DFT results

r2SCAN+rVV10//rev-vdW-DF2 predicts that HCHO* → HCO* + H* on ethylbenzene-precovered Ru(0001) (1.3 molecules/nm²) (1.59 nm² cell, PhEt: ethylbenzene) (remark: the same calculation in rev-vdW-DF2 missed its lab check on clean surfaces' barriers; an adsorbed state may be short-lived) has a reverse activation energy relative to the separately adsorbed products of 0.66 eV.